First-principles data

Compound, Symmetry, Case, Theory, Remark, "Distance from the Sr atom to its nearest neighbour, N (charge +1) [Å]", Displacement of the Sr atom from the lattice site (charge +1) [Å]
InAl7N8, Cm, "Sr on Al's site, an ordered alloy, on the 2a site with 4 N neighbours at a mean 1.91 Å", r2SCAN, this charge state isn't settled, 2.33, 0.09